Computed values

- monoclinic P21/c HfO$_2$ with 3.12% cation-site Be doping and 1.56% of O sites vacant for charge compensation, film constrained in plane to the (111) net of the polar phase, biaxially strained by -2%, own lowest-energy orientation, alloy modeled by one Hf$_{31}$BeO$_{63}$ SQS: r2SCAN+rVV10 (remark: the monoclinic phase is strongly distorted) Bader charge of Be (average) 1.76 e, Bader charge of Hf (average) 2.72 e, Bader charge of O (average) -1.37 e